Simulation summary

Q: What does HSE06 on r2SCAN geometries give for a Zn atom (bonded to 4 O; 2.80 Å from the defect) at an O vacancy holding two H (charge +2; as one H on metal and a hydroxyl; the missing O was bonded to 2 Ga and 1 Zn; nearest metals Ga at 1.7 Å, Zn at 1.9 Å, Ga at 2.5 Å, Ga at 3.1 Å and In at 3.5 Å) in amorphous mixed oxide of indium, gallium and zinc in the atomic proportions 1:3:2 (remark: such values missed their lab check; a learned potential made the glass)?
A: The ⁶⁷Zn quadrupolar coupling constant C_Q is -20.1 MHz.

Q: What does RPBE-D3//r2SCAN+rVV10 give for CH3 adsorbed at the bare (101) facet of anatase-phase TiO2 (0.86 intact molecules per nm²) (remark: not checked against measurements; a self-trapped state could be lower; the gap nearly closes, so it's sensitive to the cell and method)?
A: The adsorption energy (negative if bound) is -1.33 eV.

Q: What does rev-vdW-DF2//r2SCAN+rVV10 give for tetrakis(dimethylamido)hafnium adsorbed on a full inhibitor layer of ethanol (bound by EtOH + OH* → C2H5O* + H2O; 3.4 per nm²), less one molecule per cell, on model native oxide of Mo: a-MoO3, 4.1 OH nm⁻² (1.46 nm² supercell) (remark: not checked against measurements; a structure isn't fully relaxed; its electronic state is in doubt; one patch of a glass that a learned potential made)?
A: The molecular E_ads, negative for exothermic adsorption is -1.79 eV.

Q: What does a collision-limit estimate on r2SCAN-D4//PBE0-D3(BJ) give for the gas-phase reaction Al(dmae)3 → Al(dmae)2 + dmae (dmae: 2-dimethylaminoethoxo) (remark: not checked against measurements)?
A: The upper limit of log10 k∞ (k∞ in s⁻¹) at 200 °C is -29.8, the upper limit of log10 k∞ (k∞ in s⁻¹) at 300 °C is -20.9 and the upper limit of log10 k∞ (k∞ in s⁻¹) at 400 °C is -14.6.

Q: What does HSE give for Ge on Zn's site in ZnTe (F-43m)?
A: The d_NN(Ge–Te) at q = +2 is 2.62 Å, the magnitude of the Ge displacement from its lattice site for defect charge +2 is 0.02 Å, the d_NN(Ge–Te) at q = +1 is 2.70 Å, the magnitude of the Ge displacement from its lattice site for defect charge +1 is 0.03 Å, the d_NN(Ge–Te) at q = 0 is 2.78 Å and the magnitude of the Ge displacement from its lattice site for defect charge 0 is 0.27 Å.

Task: estimate the HSE result for a single Fe atom adsorbed on a suspended 2H-WS2 monolayer (remark: a hybrid suits the metal reservoir poorly; not checked against measurements).
Answer: E^f[D^0] with bcc Fe as the Fe reservoir 2.85 eV

Task: estimate the RPBE-D3//r2SCAN+rVV10 result for SiHMe3 adsorbed on Si(100)-(2×1), with one OH and one H on each dimer, and every OH on the same side of the row (coverage 0.85 per nm², intact) (remark: not checked against measurements).
Answer: adsorption energy (negative if bound) -0.39 eV

Q: What does ωB97M-V/SMD//B3LYP-D4 give for the aqueous cleavage of the Si-Si bond of SiH(OSiH3)2-SiH3 (a cluster model of silicon's native oxide) by water (microsolvated by 3 additional waters, in pure water, associative channel, not the lowest located) (remark: this method missed its lab check)?
A: The overall free-energy barrier ΔG‡ (25 °C, largest climb from the reactants or any earlier minimum) is 100.8 kJ mol⁻¹.

Task: estimate the r2SCAN + SOC result for LuNi2Al3 (P6/mmm) (r2SCAN structure).
Answer: ρλ along the a axis at constant λ 17.8 ×10⁻¹⁶ Ω m², resistivity–mean free path product for transport along c, constant-λ approximation 13.1 ×10⁻¹⁶ Ω m² and ρ_0λ from the directionally averaged conductivity in the constant-mean-free-path approximation 15.9 ×10⁻¹⁶ Ω m²

Task: estimate the r2SCAN+rVV10 with HSE06 band edges result for N on S's site in 3R-MoS2 (R3m) (on the 3a site with 3 Mo neighbours at a mean 2.40 Å) (remark: may be too deep; only probably shallow; this method missed its lab check).
Answer: ε(0/−1) − E_v 0.15 eV and E_c − ε(0/−1) 1.27 eV

Q: What does PBEsol ΔSCF on r2SCAN+rVV10 geometries give for a surface Ga atom (bonded to 4 O, and to Cl of the adsorbate; 2.0 Å below the adsorbate-free surface's top heavy atom) beside reacted TaCl5 (split into Cl4Ta (on In and O) and Cl (on Ga)) on amorphous InGaZnO4 bearing 6.9 OH groups per square nanometer (adsorbed at a surface density of 0.86 × 10¹⁴ per cm²) (remark: its lab check passed, but had no case like this; one small patch, and a learned potential made the glass; the surface is metastable, as it has a lower form; other products may be lower)?
A: The Ga 2p3/2 CLS relative to the substrate component is 0.25 eV.

Q: What does ωB97X-D3(BJ) give for gaseous InMe2(hfac) (name: (hexafluoroacetylacetonato)dimethylindium)?
A: The center-to-ligand In-C separation is 2.117 Å, the center-to-ligand In-O separation is 2.209 Å, the C-In-C bond angle is 146 degrees, the smallest angle subtended at indium by its carbon and oxygen neighbours is 102 degrees, the widest C–In–O angle is 103 degrees and the O-In-O bond angle is 83 degrees.

Q: What does rev-vdW-DF2 give for the band of the Si-F stretch of F bonded to Si (mixed with the motion of the slab's own bonds; 8 modes per cell) on α-cristobalite SiO2(101) with 4.9 F per nm² (cell area 1.6 nm²)?
A: The average length of the bonds undergoing the stretching vibration is 1.586 Å.

Task: estimate the HSE result for an oxygen divacancy (V(O)–V(O)) in m-O2Zr (charge +1, spin 1/2, on the O site with 4 Zr at a mean 2.21 Å and the O site with 3 Zr at a mean 2.09 Å, about C1 symmetry, nucleus: Zr with 7 O at 2.06 to 2.27 Å, 3.41 Å from the atom with the most spin) (remark: not checked against measurements).
Answer: ⁹¹Zr quadrupole coupling constant C_Q -28.7 MHz and asymmetry parameter η 0.33

Q: What does r²SCAN give for O at the coincidence interface of Cu(111) with β-Si3N4(0001) (one solute atom per 0.50 nm², matched at 9:1 surface cells, rotated by 0°, Si3N4 strained by -0.3% and -0.3%) (remark: not checked against measurements; an idealized interface, with no sites tried inside the Si3N4)?
A: The segregation energy from interstitial solution in bulk copper to the energetically most favourable site (negative if bound) is -2.95 eV.

Task: estimate the r2SCAN+rVV10//rev-vdW-DF2 result for Me-amd adsorbed on Rh(111) (Me-amd: N,N'-dimethylacetamidinate) (remark: the same calculation in rev-vdW-DF2 missed its lab check; the slab's lower magnetic state isn't used).
Answer: formation energy E_f with respect to gaseous CH4, NH3 and H2 3.30 eV